{"formula": "Li4Ge2I7Br", "sg": "Pm", "xc": "r²SCAN", "formation energy [eV/atom]": -0.93}
{"formula": "Cs2NaAlBr6", "sg": "Fm-3m", "xc": "r2SCAN+U", "formation energy [eV/atom]": -1.72}
{"formula": "BaAl2Si2O8", "sg": "P-3c1", "xc": "PBEsol", "formation energy [eV/atom]": -3.06, "experiment": "BaAl2Si2O8 (phase not stated): formation enthalpy = -4222.1 kJ/mol (298 K)"}
{"formula": "K2S", "sg": "Pnma", "xc": "r2SCAN+rVV10", "formation energy [eV/atom]": -1.26, "experiment": "K2S (Fm-3m): formation enthalpy = -1.32 eV/atom (298 K)"}